First-principles data

Within DFT-HSE06, a Zn atom (bonded to 4 O at 1.94 to 2.05 Å; 5.9 Å into the amorphous InGaZn4O7 from the interface) in a stack of non-crystalline HfO2 layer over a non-crystalline InGaZn4O7 underlayer (remark: one small model of the interface) is found to have an IAO-derived net atomic charge q(Zn) in the ground state of 1.46 e.

A Zn atom (bonded to 4 O at 1.90 to 2.11 Å; 7.1 Å into the amorphous In3GaZn2O8 from the interface) in a stack of non-crystalline Al2O3 layer over a non-crystalline In3GaZn2O8 underlayer was studied in DFT-HSE06 (remark: one small model of the interface), where its IAO-derived net atomic charge q(Zn) in the ground state equals 1.50 e.

A Zn atom (bonded to 4 O at 1.90 to 2.19 Å; 3.5 Å from the defect's centre; 0.4 Å into the amorphous InGaZn4O7 from the interface) at an O vacancy with added 2 H (charge +4; 1.6 Å into the amorphous Al2O3 from the interface) in a stack of amorphous Al2O3 on amorphous InGaZn4O7 was studied in DFT-HSE06 (remark: one small model of the interface; includes a wider rearrangement of the stack; atoms move off their sites; the passivant doesn't stay bonded at the defect), where its IAO-derived net atomic charge q(Zn) in the ground state equals 1.51 e.

Within DFT-HSE06, a Zn atom (bonded to 4 O at 1.97 to 2.06 Å; 2.5 Å from the defect's centre; 2.1 Å into the amorphous InGaZnO4 from the interface) at interstitial H (charge +1; 0.1 Å into the amorphous InGaZnO4 from the interface) in a stack of simulation model 2 of a non-crystalline SiO2 layer over non-crystalline InGaZnO4 (remark: one small model of the interface) is found to have an IAO-derived net atomic charge q(Zn) in the ground state of 1.53 e.

Within DFT-HSE06, a Zn atom (bonded to 4 O at 1.99 to 2.02 Å; 1.0 Å into the amorphous InGa3Zn2O8 from the interface) in a stack of non-crystalline HfO2 layer over a non-crystalline InGa3Zn2O8 underlayer (remark: one small model of the interface) is found to have an IAO-derived net atomic charge q(Zn) in the ground state of 1.48 e.

A Zn atom (bonded to 4 O at 1.94 to 2.06 Å; 2.3 Å from the defect's centre; 7.0 Å into the amorphous InGaZnO4 from the interface) at an O vacancy (charge 0; 6.4 Å into the amorphous InGaZnO4 from the interface) in a stack of amorphous Al2O3 on amorphous InGaZnO4 was studied in DFT-HSE06 (remark: one small model of the interface), where its IAO-derived net atomic charge q(Zn) in the ground state equals 1.50 e.